Simulation summary

Crystal & Space group & Case & Method & Remark & Formation energy from the elements [eV per atom] & experiment \\
\hline
K3Na6SbAs2O12 & I222 & - & SevenNet-0 (machine-learned potential) & - & -1.7 & - \\
CaSe6Zn5 & C2/m & - & PET-OMat-S (machine-learned potential) & - & -0.7 & - \\
Ag4AlMg5 & P4/mmm & - & HSE06 & doubtful: it includes the strain energy of another functional's geometry & -0.2 & - \\
O12Sn3SrTi4 & Amm2 & - & r2SCAN & - & -2.8 & - \\
Br3Cs3MoO3 & R3 & - & AM05 & doubtful: it includes the strain energy of another functional's geometry & -2.0 & - \\
hafnium lead carbide MAX phase & - & - & LAK & doubtful: it includes the strain energy of another functional's geometry & -0.6 & - \\
BaBi2O4 & R-3m & - & vdW-DF2 & - & -1.9 & - \\
Te2Tl & C2/m & - & PET-OMAD-S (machine-learned potential) & - & 0.0 & - \\
Ag2Si2U & I4/mmm & - & PET-OMat-S (machine-learned potential) & - & -0.1 & - \\
ordered PbSe0.5S0.5 & P4/mmm & - & MACE-MPA-0 (machine-learned potential) & - & -0.6 & - \\
CaCu2Sn2Y & P-3m1 & - & rev-vdW-DF2 & - & -0.5 & - \\
Fe2InSe2 & I4/mmm & - & WC & doubtful: it includes the strain energy of another functional's geometry & -0.2 & - \\
Ta3Ru3Ga2 & R3m & - & r2SCAN+SOC & - & -0.4 & - \\
Al3CeFe2 & P6/mmm & - & r2SCAN & doubtful & -0.3 & - \\
Ni2Cu3 & Immm & - & PBEsol & - & 0.0 & - \\
BeMnO2 & I-42d & - & HSE06 & not the ground state & -2.3 & - \\
C3GeSi2 & Cm & Cm-ordered, unlike-pair fraction 36% & GAM & doubtful: it includes the strain energy of another functional's geometry & 0.1 & - \\
Mn2NbS4 & C2/m & - & PBEsol & - & -0.8 & - \\
Ba5As2OSe & P4/mmm & - & HSE06 & - & -1.8 & - \\
GeMoPt & Pnma & - & HSE06 & - & -0.2 & - \\
ordered In4Al0.5Ga0.5P3Bi2 & C2 & - & r2SCAN & - & -0.2 & - \\
NaO8V3Y & P3m1 & - & PBE+U & - & -2.6 & - \\
MnRhCoGe & F-43m & - & PET-OMat-S (machine-learned potential) & - & -0.3 & - \\
GeMo3 & P6_3/mmc & - & LDA & - & 0.0 & GeMo3 (Pm-3n): formation enthalpy = -21 kJ/mol \\
PtRu3 & Imm2 & - & LDA & doubtful: it includes the strain energy of another functional's geometry & 0.1 & - \\
CdPb2S3 & Immm & - & r2SCAN & - & -0.7 & - \\
CaRhCoSnSi & Imm2 & - & SevenNet-0 (machine-learned potential) & - & -0.6 & - \\
BaLaO6Ti2 & P4/mmm & - & LDA & doubtful: it includes the strain energy of another functional's geometry & -3.6 & - \\
BAl3SbAs3 & P3m1 & - & PET-OMat-S (machine-learned potential) & - & -0.1 & - \\
Ag2FeGeSe4 & Pmn2_1 & - & PBEsol & not the ground state & -0.1 & Ag2FeGeSe4 (phase not stated): formation enthalpy = -221.1 kJ/mol (298 K, second of two phase regions, EMF of galvanic cells) \\
C6Ge3HfTa2 & P3m1 & - & r2SCAN & - & 0.2 & - \\
ordered Sc2Te0.25Se0.75 & I4mm & - & PBEsol & - & -1.0 & - \\